DFT results

* SnO5S (space group C2/c): r²SCAN electron mass 6° off the c-axis 0.49 m0, mn* at 6° to the bc-plane normal 0.71 m0, conduction-band effective mass along b 0.73 m0
* C34H32N2S2 (space group P-1): r²SCAN+rVV10 effective mass of electrons in the [01−1] direction 0.43 m0
* Sm2SiAt2 (space group R-3m): r²SCAN+rVV10 electron mass m* in the basal (ab) plane 0.20 m0, c-axis electron effective mass 6.4 m0
* VO4Se (space group P21/c): r²SCAN+U electron effective mass along [100] 1.4 m0, me* (⊥ ab) 4.1 m0, conduction-band effective mass along b 6.0 m0
* Mn2Zn3O7 (space group Cmc21): r²SCAN+U conduction-band effective mass along b 0.59 m0, c-axis electron effective mass 0.95 m0, electron effective mass along [100] 3.9 m0
* SnIn2ZnF6 (space group R-3): r²SCAN electron mass m* in the basal (ab) plane 0.75 m0, c-axis electron effective mass 0.33 m0
* KInSe2O6 (space group Pnma): r²SCAN conduction-band effective mass along b 0.49 m0, c-axis electron effective mass 0.80 m0, electron effective mass along [100] 3.1 m0
* Ba2ZnBiAs (space group P21/m): r²SCAN+rVV10 conduction-band effective mass along b 0.19 m0, mn* at 8° to the bc-plane normal 0.69 m0, electron mass 8° off the c-axis 0.78 m0
* CdCu2F8 (space group I422): r²SCAN electron mass m* in the basal (ab) plane 9.7 m0, c-axis electron effective mass 2.2 m0
* MnH2CPO6 (space group C2/m): r²SCAN+U conduction-band effective mass at 2° from the a axis 12 m0
* LiMoO2 (space group C2/m): r²SCAN+U conduction-band effective mass along b 2.7 m0, conduction-band effective mass at 4° from the a axis 4.2 m0, electron m* at 4° relative to the a–b plane normal 21 m0
* CeSeF (space group P4/nmm): r²SCAN electron mass m* in the basal (ab) plane 0.47 m0, c-axis electron effective mass 1.5 m0